DFT results

α-cristobalite SiO2(101) with 4.9 Q³ silanols/nm², Mn atom (in HMnS; bonded to S, and to 2 O of the surface) of the adsorbed product of the step O-Mn(EtCp)* + H2S → O-Mn(SH)* + EtCpH (earlier: Mn(EtCp)2 binds at O-H and loses EtCp as EtCpH), areal coverage of 0.61 per square nanometer by r2SCAN+rVV10 (remark: the product may have lower forms) → bond distance R(Mn–S) 2.32 Å, minimum adsorbate–substrate bond length d(Mn–O) 1.89 Å, longest adsorbate–surface Mn–O bond 2.39 Å, perpendicular height above the outermost heavy atom of the adsorbate-free substrate 0.6 Å